Simulation summary

- pyrite-type IrO2, (110) slab, 6.9 Å thick: DFT (PBEsol) density of states N(E) averaged over approximately E_F ± 0.2 eV 0.606 states/eV per atom
- ordered Hf0.5Ti0.5N (space group P4/mmm), neutral interstitial N, 32-atom supercell: DFT (PBEsol) density of states N(E) averaged over approximately E_F ± 0.4 eV 0.352 states/eV per atom